Simulation summary

crystal; case; method; remark; result
electron-induced heterolytic cleavage WHF → WH⁺ + F⁻ in the gas phase; -; PBE0-D3(BJ)//ωB97X-D3(BJ); not checked against measurements; 0 K thermochemical threshold energy 10.39 eV
the reaction Ti(CH3CH(CH3)O)4(g) + 9/4 [Al(CH3)2Cl]2(g) → Al3Ti(s) + 3/2 AlCl3(g) + 4 CH3C(CH3)O(g) + 3 CH3CCH(g) + 19/2 H2(g); -; ωB97M(2) with measured sublimation enthalpies and rev-vdW-DF2's formation energy of the solid; the same calculation in ωB97M-V missed its lab check; enthalpy of reaction at 298 K 16.66 eV
second intermediate in the aqueous oxidation of the Ge-Si bond of Ge(GeH3)(SiH3)(OH)-SiH3 (a cluster model of SiGe) by peracetic acid; "3 further explicit waters, etchant at 1 mol/L, multistep oxidation; at this point: with the bond whole"; B3LYP-D4/C-PCM; -; distance between the central Ge and the leaving Si 2.418 Å
interstitial H in amorphous InGaZnO4 of low density (4.75 g/cm³); 168-atom sample no. 7; HSE06 (relaxed in HSE06); "a learned potential made the glass; not checked against measurements; the RPA puts such levels lower in energy"; "conduction band minimum minus the (+1/-1) transition level from the lowest formation energy over sites in each charge state (only the hydride included for -1) -0.60 eV; depth of the thermodynamic transition level ε(+1/-1) below the CBM, using the most stable site for each charge -0.02 eV"
amorphous Ga2O3; "Ga atom (bonded to 4 O; 3.94 Å from the defect) at an O vacancy holding one H (charge +1; as H on metal; the missing O was bonded to 3 Ga; nearest metals Ga at 1.8 Å, Ga at 2.0 Å, Ga at 2.9 Å, Ga at 3.0 Å and Ga at 3.4 Å)"; DFT (r2SCAN); "such values missed their lab check; a learned potential made the glass"; "⁷¹Ga NMR quadrupolar coupling parameter C_Q 24.6 MHz; quadrupolar asymmetry parameter ηQ 0.24"
zircon-type hafnium silicate; point defect As(Hf), in the growth that favours it most, with chemical potentials relative to the elements of -1.11 eV for As and -8.91 eV for Hf; r2SCAN with HSE06 band edges + a polaron self-interaction correction; not checked against measurements; defect formation energy of the 0 charge state for EF at the valence band edge 3.47 eV
aqueous conversion of [Al(C2HO4)(H2O)4]²⁺ (octahedral, singlet, ligand bound by 2 carboxyl O, protonated at carboxyl O) to [Al(C2HO4)(H2O)5]²⁺ (octahedral, singlet, ligand bound by 1 carboxyl O, protonated at carboxyl O); "balanced by liquid water; ligand, in any protonation state: oxalate"; LC-ωPBE-D3(BJ)/SMD//B3LYP-D4 with no outer waters; not checked against measurements; Gibbs energy change under standard-state conditions at 25 °C 1.3 kJ mol⁻¹
Zn grown pseudomorphically on W(110); 1 monolayer; r2SCAN+rVV10; -; "WF 4.52 eV; shortest distance between the first layer and substrate W atoms 2.67 Å; Bader charge per atom in the first layer -0.06 e; size of the outermost atomic layer's Hirshfeld spin moment, per atom 0.00 Bohr magnetons"